Computed values

trigonal Sn4CGe3 (space group P3m1, no. 156) | r2SCAN+rVV10+SOC (remark: doubtful) | average DOS within approximately ±0.2 eV of the Fermi level: 0.235 states/eV per atom
tetragonal barium silver gold antimonide Ba2AgAu4Sb3 (space group P-4m2, no. 115), +2.25% uniaxial strain along [110] | PBEsol+D3 | average DOS within approximately ±0.2 eV of the Fermi level: 0.288 states/eV per atom
tetragonal uranium iron silicide UFe4Si4 (space group I4/m, no. 87), +3.6% biaxial strain in the (001) plane, other dimensions held | MS0 (remark: not the ground state) | average DOS within approximately ±0.2 eV of the Fermi level: 0.747 states/eV per atom | spin polarisation near the Fermi level: 46.45 % | largest local magnetic moment (spin contribution): 2.311 μ_B
Ca3LaSe4 (space group Cmmm), -2.25% uniaxial strain along [010] | DFT-LDA | average DOS within approximately ±0.2 eV of the Fermi level: 0.275 states/eV per atom
Hf6RuRh (space group I4/mmm) | hybrid DFT (HSE06) | average DOS within approximately ±0.2 eV of the Fermi level: 0.707 states/eV per atom | G_VRH: 69.30 GPa | Young's modulus (Voigt–Reuss–Hill average): 177.7 GPa | stiffness matrix element C11: 225.7 GPa | stiffness matrix element C12: 112.4 GPa | stiffness matrix element C13: 94.66 GPa
Hf3Zr2N4 (space group C2/m), -1.2% biaxial strain in the (001) plane | DFT (PBEsol) | average DOS within approximately ±0.2 eV of the Fermi level: 0.340 states/eV per atom | energy difference ΔE with respect to the unstrained lattice: 5.452 meV atom⁻¹ | mean biaxial stress (tension positive): -5.777 GPa
rhombohedral ordered Ge0.5Si0.5C (space group R3m, no. 160), at 1.5 GPa | hybrid DFT (HSE06) | average DOS within approximately ±0.2 eV of the Fermi level: 0.139 states/eV per atom
cubic CdSnBi2 intermetallic (space group Fm-3m, no. 225) | HSEsol | average DOS within approximately ±0.2 eV of the Fermi level: 0.504 states/eV per atom | average Fermi velocity: 9.707 10⁵ m/s